Computed values

| Compound | Symmetry | Case | Method | Defect formation energy E_f (EF at midgap, most favorable chemical potentials) [eV] |
|---|---|---|---|---|
| potassium beryllium phosphide (K₂BeP₂) | Cmc2₁ | Vac(P) center | the study of a defect (r2SCAN+rVV10, against HSE06's band edges) | 2.37 |